| compound | case | theory | remark | C_Q(⁶⁷Zn) [MHz] |
|---|---|---|---|---|
| low-density non-crystalline InGaZnO4 (mass density 4.75 g/cm³) | Zn atom (bonded to 4 O at 1.92 to 2.07 Å), undefected host, quenched structure no. 7 | HSE06 on r²SCAN geometries | such values missed their lab check; a learned potential made the glass | 44.9 |